First-principles data

r2SCAN+SOC predicts that Se_S (site 2 of 2) in Sc4CS3 (I4/mmm) (sublattice concentration 1/12) has a mean density of states in a window of roughly ±0.4 eV centred on EF of 0.351 states/eV per atom.